DFT results

alpha-cristobalite SiO2 (101) surface carrying 4.9 × 10¹⁴ single silanols/cm², band of the Si-O stretch of OH bonded to Si (mixed with the motion of the slab's own bonds; one mode per cell) at the reacting site before the step O-HfBr3* + H2S → O-HfBr2(SH)* + HBr (earlier: HfBr4 binds at O-H and loses Br as HBr), 1.6 nm² cell
functional: r²SCAN+rVV10
mean length of the stretching bonds: 1.620 Å
Cartesian force constant between the bond's two atoms (along the bond): 27.6 eV/Å²
share of the named motion in the band: 72 %

otherwise H-covered Si(110), band of the Si-H stretch of SiH3 bonded to Si (the lower in wavenumber of 2 such; 2 modes per cell) at the reacting site after the step SiH3CH3(g) → SiH3* + CH3* (at two bonded surface atoms (bare Si and bare Si)), 1.3 nm² cell
functional: PBEsol
remark: the product may have lower forms
mean length of the stretching bonds: 1.502 Å

β-Si3N4(0001) covered with NH2 (6.0 nm⁻²) and NH (6.0 nm⁻²), band of the Si-N stretch of NH2 bonded to Si (mixed with the motion of the slab's own bonds; 6 modes per cell) at the reacting site before the step N-H* + HfBr4 → N-HfBr3* + HBr, 1.5 nm² cell
functional: rev-vdW-DF2
mean length of the stretching bonds: 1.741 Å